With ωB97X-D3(BJ), we obtain for gas-phase ligand exchange between RuCl4 and Si2H6 to form RuHCl3 and SiH3SiH2Cl (remark: a ground state's spin is unsure) a Ru–Cl bond distance (reacting bond, first reactant) of 2.16 Å, a Mayer bond order (MBO) of the reactive Ru–Cl bond in the first reactant of 1.10 and a Hirshfeld stockholder charge of the first reactant's ruthenium atom of 0.51 e.